DFT results

| Formula | Symmetry | System | Method | Remark | Result |
|---|---|---|---|---|---|
| trigonal YLaCN2O2 | P3m1, #156 | - | LAK | - | m_e* 0.84 m0 |
| rhombohedral As2S2Se | R3m, #160 | -0.5% biaxial strain in the (0001) plane | rev-vdW-DF2 | - | volume per atom 21.1 Å³ per atom |
| tetragonal Au2Nb3 | I4/mmm, #139 | +3% uniaxial strain along [001] | HSE06 | - | calculated bandgap 0.00 eV |
| tetragonal Fe2NaSb2 | I4/mmm, #139 | +1.6% uniaxial strain along [100] | AM05 | - | N(E) within ~0.2 eV of E_F 0.492 states/eV per atom; spin polarization P close to the Fermi level 7.84 %; max. atomic spin moment m_s 2.097 Bohr magnetons |
| CdYCu4 | F-43m | - | PET-MAD-S 1.6 (machine-learned potential) | without LO-TO splitting | top zone-centre optical mode 262 1/cm |
| Cu2ZnGeS4 | Ama2 | -1.5% biaxial strain in the (100) plane | r2SCAN | - | longest center-to-vertex distance in the S coordination polyhedron 2.434 Å; out-of-plane strain ε_⊥ for the (100) orientation 1.677 % |
| Ta2WCo9 | R3m | - | r2SCAN | - | unit cell dimension a 5.087 Å; c-axis length 18.50 Å; ρ 12.93 g/cm³; mean nearest-neighbor separation 2.459 Å; minimum first-shell distance around Ta 2.544 Å; longest center-to-vertex distance in the Ta coordination polyhedron 2.594 Å |
| Rh4Zn3Sb | I4/mmm | - | optB88-vdW | doubtful: it includes the strain energy of another functional's geometry | E_form -0.32 eV per atom |
| EuNiGe3 | I4mm | - | PET-OMat-S (machine-learned potential) | - | volume per atom 18.8 Å³ per atom |
| monoclinic Al3InP2SbAs | Cm, #8 | -2% biaxial strain in the (100) plane | HSE06 | - | volume per atom 23.6 Å³ per atom |
| BaHOBr | P63mc | on the lattice of SrHOBr | LDA | - | m_e* 0.34 m0 |
| monoclinic Ta5S8 | C2/m, #12 | +1.6% biaxial strain in the (100) plane | r2SCAN+D3(BJ) | - | unit cell dimension a 25.21 Å; lattice parameter b 3.304 Å; c-axis length 5.837 Å; ρ 8.123 g/cm³; mean nearest-neighbor separation 2.459 Å; minimum first-shell distance around S 2.432 Å |
| tetragonal Pd5MoSi4 | P4/mmm, #123 | - | r2SCAN | - | volume per atom 14.1 Å³ per atom |
| trigonal BiZnSrH | P3m1, #156 | - | PET-OMat-S (machine-learned potential) | - | E_form -0.49 eV per atom |
| Ba2ZnO3 | Immm | +1% uniaxial strain along [100] | GLLB-SC | - | m_e* 0.50 m0 |
| orthorhombic CuScBaSe3 | Cmcm, #63 | -1.5% uniaxial strain along [100] | r2SCAN | - | volume per atom 24.0 Å³ per atom |